First-principles data

| Compound | Space group | System | Functional | Remark | Ordinary weak-field Hall coefficient at 295 K (negative if electron-like) (field along a) [×10⁻¹⁰ m³/C] | Ordinary weak-field Hall coefficient at 295 K (negative if electron-like) (field along c) [×10⁻¹⁰ m³/C] | Ordinary weak-field Hall coefficient at 295 K (negative if electron-like) (averaged over directions) [×10⁻¹⁰ m³/C] |
|---|---|---|---|---|---|---|---|
| LaGaBi2 | P6/mmm | r2SCAN lattice parameters and atomic positions | PBEsol + Boltzmann transport with a constant mean free path | the same calculation in r2SCAN missed its lab check; without dispersion, so weakly bound layers or chains may lie too far apart; a component's sign depends on the scattering that is assumed; so anisotropic that a polycrystal's value can lie far from the mean | -2.34 | 21.3 | 5.53 |
| 3R-Ta2CS2 | R-3m | r2SCAN structure | HSE06 + Boltzmann transport with a constant mean free path | the same calculation in r2SCAN missed its lab check; without dispersion, so weakly bound layers or chains may lie too far apart; so anisotropic that a polycrystal's value can lie far from the mean; numerically unsure, as it hardly conducts in one direction | 6.90 | -2.27 | 3.84 |
| TaMoN | P4/nmm | r2SCAN lattice parameters and atomic positions | r2SCAN + Boltzmann transport with a constant mean free path | this method missed its lab check; the lattice has imaginary phonons at 295 K in one or more functionals; so anisotropic that a polycrystal's value can lie far from the mean | -3.78 | -1.50 | -3.02 |
| h-ZrRuAs | - | r2SCAN lattice parameters and atomic positions | r2SCAN + Boltzmann transport with a constant relaxation time | this method missed its lab check on Hall coefficients for a constant mean free path; so anisotropic that a polycrystal's value can lie far from the mean | -0.707 | 20.4 | 6.34 |
| Chevrel-phase AgMo6Se8 | - | r2SCAN lattice parameters and atomic positions | r2SCAN + Boltzmann transport with a constant relaxation time | this method missed its lab check on Hall coefficients for a constant mean free path | -5.76 | -6.61 | -6.04 |
| C14 MgIr2 | - | r2SCAN lattice parameters and atomic positions | LAK + Boltzmann transport with a constant mean free path | the same calculation in r2SCAN missed its lab check | 2.61 | 2.00 | 2.41 |
| LuCuSn | P6_3mc | r2SCAN lattice parameters and atomic positions | PBEsol + Boltzmann transport with a constant relaxation time | the same calculation in r2SCAN missed its lab check on Hall coefficients for a constant mean free path; the mean Hall coefficient's sign depends on the scattering that is assumed; so anisotropic that a polycrystal's value can lie far from the mean | 8.85 | 18.3 | 12.0 |
| Ni2Ta9S6 | P-62m | r2SCAN lattice parameters and atomic positions | LAK + Boltzmann transport with a constant relaxation time | the same calculation in r2SCAN missed its lab check on Hall coefficients for a constant mean free path; so anisotropic that a polycrystal's value can lie far from the mean | -5.17 | -29.2 | -13.2 |